LAK on r2SCAN geometries predicts that an O atom (bonded to 1 In and 3 Zn; 2.41 Å from the defect) at interstitial H (charge -1; as H on metal; nearest metals Zn at 1.6 Å, Zn at 1.6 Å, Zn at 2.6 Å, Zn at 2.7 Å and Zn at 2.9 Å) in amorphous In-Zn-O with In:Zn = 1:5 (remark: such values missed their lab check; a learned potential made the glass; the structure isn't a minimum in HSE06; usually not the lowest form at this charge; includes a lasting rearrangement of the glass) has a NQCC C_Q for ¹⁷O of 5.40 MHz.